Computed values

We ran r2SCAN meta-GGA on VFeCoSi (F-43m) and found that its lowest energy change on exchanging the positions of two dissimilar atoms is 0.01 eV.

When Pb3GeSe4 (Pm-3m) is calculated with r2SCAN+rVV10, the formation enthalpy is -0.49 eV per atom.

We ran G0W0 with the Bethe-Salpeter equation (from r2SCAN) on berlinite (aluminium orthophosphate) (P3₁21) and found that its theoretical E_g^opt (G0W0+BSE) is 8.66 eV, its energy of the lowest-lying direct excitonic state at the G₀W₀+BSE level is 8.74 eV and its theoretical exciton binding energy included in the optical gap is 1.11 eV. As measured, AlPO4 (phase not stated) has an optical gap of 8.1 eV.

When Ag₄CdGe₂S₇ (Cc) is calculated with HSE06 hybrid DFT, the p-type Fermi surface complexity factor calculated with the HSE06 hybrid functional is 1.9, the minimum effective mass of holes over all directions at the HSE06 level is 1.29 m_e, the largest eigenvalue of the HSE06 hole effective mass tensor is 7.48 m_e, the HSE06 minimum direct VB1–VB2 splitting near the VBM is 0.02 eV, the assured p-type complexity factor at the HSE06 level is 1.1 and the assured hole DOS mass m_dh calculated with the HSE06 hybrid functional is 2.64 m_e.

We ran r2SCANh on Ca₃₂HfTi₇N₃₂ (P1) and found that its volume per atom is 15.8 Å³ per atom.

When NbSe₃ (niobium triselenide) (P2₁/m) is calculated with r2SCAN+rVV10, the E_exf is 24.12 meV/Å².

We ran r2SCAN meta-GGA on an interstitial chlorine atom in anticotunnite dimagnesium silicide and found that its relaxation volume of one Cl interstitial is 26.7 Å^3 and its change in total magnetization of the cell upon insertion of one Cl atom is 0.00 Bohr magnetons.

We ran r2SCAN+U ΔSCF, scaled to measurement on BaSiN2 (Cmce) and found that its estimated position of the lowest-energy 4f–5d absorption of trivalent cerium is 3.12 eV.